r2SCAN+rVV10 run on initially bare Cu(110), after adsorbing 1.4 F per nm², 0.72 nm² cell (remark: from a provisional projection) finished: arithmetic mean of the F-Cu ICOHP over added F atoms bonded to 2 Cu = -1.60 eV, avg. F-Cu bond order from ICOBI, added F on 2 Cu = 0.17
r²SCAN run on O vacancy with added N near the interface of monoclinic HfO2(001) on amorphous SiO2, z = 0.2 Å into m-HfO2, with z = 0 at interface 1 (remark: one site in one model; the defect moves or rebonds away from this site; includes a wider rearrangement of the stack; not checked against measurements) finished: E_b(N) at constant q = +2 (vs. free N atom, E_b > 0 means bound) = 2.17 eV
DD-r2SCAN + one-dimensional multiphonon theory with HSE06 coupling run on wurtzite gallium mononitride, Ru interstitial, spin state with total moment 0 μB for defect charge +2 and 1 μB for defect charge +1 (remark: one charge is never the lowest (negative U); from an extrapolated curve; other routes probably dominate; such values missed their lab check badly, and real capture can be far faster) finished: direct multiphonon electron capture cross-section at 300 K, charge state +2 = 3.1e-14 cm²
r²SCAN run on zinc-blende aluminium arsenide, complex formed by an As-site vacancy and C at the As position, most stable configuration of each charge state (remark: not checked against measurements) finished: minimum principal component of the elastic dipole tensor for q = 0 (positive = expansive) = -22.4 eV, second-largest principal component of the elastic dipole tensor for charge state 0 (positive if the defect expands the lattice) = -21.7 eV, largest principal value of the elastic dipole tensor in charge state 0 (positive for lattice expansion) = -12.1 eV
a collision-limit estimate on CCSD(T)//PBE0-D3(BJ) with Lindemann falloff run on the gas-phase reaction AlFI2 → AlI2 + F (remark: not checked against measurements) finished: log10 of the upper limit to the rate constant in s⁻¹ at 300 °C in 100 Pa of N2 = -42.6
HSE06 ΔSCF on r2SCAN+rVV10 geometries run on bare a-InGaZnO4, C atom (bonded to 3 H and C) of intact adsorbed Pt(MeCp)Me3, adsorbate coverage of 0.86 per nm² (remark: its lab check passed, but had no case like this; one small patch, and a learned potential made the glass) finished: C 1s binding energy (referenced to the vacuum level of the adsorbate-free surface, calibrated to one measured line) = 291.21 eV
ωB97X-D3(BJ) run on gaseous Mo(CO)3(PH3)⁻, doublet, anion of: tricarbonyl(phosphine)molybdenum finished: E_ZPE = 1.408 eV
rev-vdW-DF2 run on amorphous SiO2 surface carrying 4.1 × 10¹⁴ OH/cm², band of the O-H stretch of hydrogen-bonded OH bonded to Si (the higher in wavenumber of 2 such; one mode per cell) at the reacting site before the step O-H* + SiH3(NiPr2) → O-SiH3* + HNiPr2, 1.5 nm² surface cell (remark: one small patch, and a learned potential made the glass) finished: bond length averaged over the stretching bonds = 0.985 Å
transition-state theory on HSE06-D3(BJ)//r2SCAN+rVV10 run on non-crystalline Ta2O5 with 4.7 surface OH groups per square nanometer, reaction O-H* + Ru(EtCp)(dmpd) → O-Ru(EtCp)* + Hdmpd (Ru(EtCp)(dmpd) = (2,4-dimethylpentadienyl)(ethylcyclopentadienyl)ruthenium), 1.27 nm² periodic slab, gas held at 10 Pa (remark: not checked against measurements; one patch of a glass that a learned potential made; the slab has a lower form; with estimated vibrations) finished: k_B T² d ln k_des/dT for the gaseous product at 250 °C = 1.74 eV, common logarithm of k_des in s⁻¹ for the volatile product at 250 °C = 2.8
transition-state theory on rev-vdW-DF2//r2SCAN+rVV10 run on H-terminated Si(001)-(2×1) with a subsurface C neighbour (one atom, just below the reaction site), reaction SiCl2(g) + H* → SiHCl2* (insertion in a surface bond) at a surface Si atom, 2.36 nm² supercell (remark: not checked against measurements) finished: log10 k_ads→TS (k in s⁻¹) at 800 °C = 10.0, log10 k_ads→TS (k in s⁻¹) at 1000 °C = 10.3
r²SCAN run on gallium zinc oxide (amorphous, 1 Ga per 5 Zn), Zn atom (bonded to 4 O; 3.09 Å from the defect) at interstitial H (charge -1; as a hydroxyl; nearest metals Ga at 2.4 Å, Zn at 2.5 Å, Zn at 2.5 Å, Zn at 2.6 Å and Zn at 3.0 Å) (remark: not checked against measurements; a learned potential made the glass; it may ionize in a larger cell; metals trap two of the electrons, and in HSE06 such forms are almost never as stable as charge +1; includes a lasting rearrangement of the glass; without the cell's charged background, about 0.2 eV higher per unit of positive charge; with the core hole its sign may differ) finished: Zn 1s binding energy shift without final-state effects, relative to the Zn average in the defect-free film = -0.03 eV, Zn 1s binding energy shift in the initial-state approximation, relative to the same atom without the defect = 0.39 eV
r2SCAN+rVV10 run on clean Si(001)-2×1, calculated in a cell of four dimers, reaction Si2H6(g) → Si2H5* + H* (dissociative adsorption) at the two atoms of one dimer (bare Si and bare Si), 1.18 nm² cell (remark: this method missed its lab check on barriers) finished: activation barrier from the adsorbed state = 0.11 eV, ΔE_TS with reactants at infinite separation as reference = -0.45 eV, activation energy of the reverse reaction = 2.09 eV, overall barrier height, largest energy difference between any state and a later, higher one = 0.11 eV
r2SCAN ΔSCF on r2SCAN+rVV10 geometries run on non-crystalline HfO2 carrying 6.7 OH per nm² of surface, surface Hf atom (bonded to 6 O, and to Cl of the adsorbate; 1.4 Å below the adsorbate-free surface's top heavy atom) beside intact adsorbed TaCl5, adsorbate coverage of 0.84 per nm² (remark: its lab check passed, but had no case like this; one small patch, and a learned potential made the glass; its calibration, in a metal, may not carry over; a bond of the surface opens; less sure for a transition metal in a compound) finished: Hf 4f7/2 binding energy (referenced to the vacuum level of the adsorbate-free surface, calibrated to one measured line) = 21.28 eV
HSE run on Si2N2O [Cmc21], B on Si's site next to a vacancy of N, charge -1, spin 1/2, about C1 symmetry, nucleus: O with 2 Si at 1.61 to 1.65 Å, 4.71 Å from the atom with the most spin (remark: this charge is never the stable one) finished: smallest-magnitude principal value of the ¹⁷O hyperfine tensor = -32.3 MHz, principal component of A(¹⁷O) with the second-largest magnitude = -33.2 MHz, ¹⁷O principal hyperfine coupling constant (largest in magnitude) = -48.2 MHz, core-polarisation term of the isotropic ¹⁷O HFCC = 3.34 MHz
r²SCAN run on Na atom inserted into amorphous GeO2, ε_F = E_g/2, referenced to the VBM (remark: not checked against measurements; a learned potential made the glass) finished: q of the most stable charge state = 1 e
r²SCAN run on wolfram (W) [Im-3m], constant hydrostatic P = 4 GPa, tension ∥ [111], other σ_ij relaxed, σ and ε referenced to the state under P alone finished: interatomic distance for the most elongated W–W neighbor pair under 0% tensile strain = 2.732 Å, interatomic distance for the most elongated W–W neighbor pair under 1% tensile strain = 2.759 Å, interatomic distance for the most elongated W–W neighbor pair under 2.5% tensile strain = 2.800 Å, interatomic distance for the most elongated W–W neighbor pair under 5% tensile strain = 2.868 Å, interatomic distance for the most elongated W–W neighbor pair under 7.5% tensile strain = 2.937 Å, interatomic distance for the most elongated W–W neighbor pair under 10% tensile strain = 3.005 Å